Computed values

Crystal & Symmetry & Case & Method & Energy released on H2O uptake [eV per molecule] & H2O uptake by weight in the first reaction step [%] \\
\hline
AgGaMo2O8 & C2/c, No. 15 & species: H2O & r2SCAN & 0.82 & 2.2 \\